crystal; space group; case; functional; remark; result
Zn₃P₂S₈; P4̄n2; sulfur-site nitrogen, lattice site 8i, frac. coords [0.02, 0.75, 0.86]; r2SCAN with HSE06 band edges; further charges may be stable; "ε(0/−) − E_v 0.91 eV; E_c − ε(0/−) 2.54 eV"
WLa₆O₁₂; R3̄; tungsten-site cobalt; r2SCAN with HSE06 band edges; further charges may be stable; "ε(2−/3−) − E_v 2.21 eV; E_c − ε(2−/3−) 2.36 eV; ε(3−/4−) − E_v 3.16 eV; E_c − ε(3−/4−) 1.41 eV"
ordered Mg₀.₄Cd₀.₆Se; I4̄m2; magnesium-site aluminum; HSE06; -; "ε(+/0) − E_v 2.22 eV; E_c − ε(+/0) 0.03 eV"
Bi₂CaO₄; C2/c; calcium-site nickel, Wyckoff site 8f, x = 0.21, y = 0.21, z = 0.34; r2SCAN with HSE06 band edges; -; "ε(2+/+) − E_v 0.52 eV; E_c − ε(2+/+) 3.15 eV; ε(+/0) − E_v 1.31 eV; E_c − ε(+/0) 2.36 eV"
α-quartz GeO₂; P3₁21; defect pair of oxygen-site fluorine and germanium-site yttrium; HSE06; the host may rearrange around F_O–Y_Ge(+2); "ε(2+/+) − E_v 0.59 eV; E_c − ε(2+/+) 4.88 eV"
ordered MgSe₀.₅S₀.₅; R3̄m; magnesium vacancy; r2SCAN with HSE06 band edges; -; "ε(−/2−) − E_v 0.72 eV; E_c − ε(−/2−) 2.17 eV"
CoAs2; P21/c; S on As's site, site 4e at 0.16 0.13 0.83; r2SCAN with HSE06 band edges; -; "ε(+/0) − E_v 0.27 eV; E_c − ε(+/0) 0.01 eV"
TaSmNaKO₅; P4/nmm; potassium vacancy; HSE06; "further charges may be stable; 4f levels left out"; "ε(0/−) − E_v 0.68 eV; E_c − ε(0/−) 4.39 eV"
Sm2Ti2O5S2; I4/mmm; S on O's site, site 2a at 0 0 0; HSE06; 4f levels left out; "ε(2+/0) − E_v 0.09 eV; E_c − ε(2+/0) 1.88 eV"
La₃BO₃N₂; Pnma; nitrogen-site carbon, 4c position, (x, y, z) = (0.24, 0.25, 0.3); HSE06; -; "ε(3+/2+) − E_v 0.00 eV; E_c − ε(3+/2+) 2.15 eV; ε(2+/+) − E_v 0.76 eV; E_c − ε(2+/+) 1.39 eV; ε(+/0) − E_v 1.07 eV; E_c − ε(+/0) 1.08 eV"
Cu₂SrGeSe₄; Ama2; copper vacancy; DD-RSH-CAM; -; "ε(0/−) − E_v 0.61 eV; E_c − ε(0/−) 1.63 eV"
CaCdSn2Se4; P2/m; Li on Ca's site; HSE06; -; "ε(0/−) − E_v 0.00 eV; E_c − ε(0/−) 0.27 eV"
Al₂GaN₃; Cm; nitrogen vacancy, 2a (0.85, 0, 0.82); DD-RSH-CAM; further charges may be stable; "ε(3+/+) − E_v 1.15 eV; E_c − ε(3+/+) 4.27 eV; ε(+/0) − E_v 4.23 eV; E_c − ε(+/0) 1.18 eV; ε(0/−) − E_v 4.53 eV; E_c − ε(0/−) 0.88 eV"
β-WSi₂; -; silicon-site phosphorus; r2SCAN with HSE06 band edges; -; "ε(+/0) − E_v 0.44 eV; E_c − ε(+/0) 0.00 eV"
W2O3(PO4)2; Pnma; interstitial O; HSE06; -; "ε(2+/+) − E_v 1.05 eV; E_c − ε(2+/+) 2.91 eV; ε(+/0) − E_v 2.21 eV; E_c − ε(+/0) 1.75 eV; ε(0/2−) − E_v 3.44 eV; E_c − ε(0/2−) 0.52 eV"
InTm₂Na₃Se₆; C2/m; indium-site magnesium; r2SCAN+rVV10 with HSE06 band edges; "further charges may be stable; 4f levels left out"; "ε(0/−) − E_v 0.29 eV; E_c − ε(0/−) 1.91 eV"